DFT results

MgCd4Te5 [I-4m2], (101) surface by r2SCAN+rVV10 -> surface energy γ 0.5 J/m2
PdGeSb [P2_1/c] by r²SCAN -> bulk modulus K 101 GPa